Compound & Symmetry & Case & Functional & Outward displacement of the outermost Bi atoms relative to the slab centre [angstrom] & Outward displacement of the outermost Ru atoms relative to the slab centre [angstrom] \\
\hline
Bi1 O4 Ru1 & C2/c, no. 15 & (301) surface plane, Bi1 O4 Ru1 termination above Bi1 O4 Ru1 & DFT-r2SCAN & -0.43 & -0.11 \\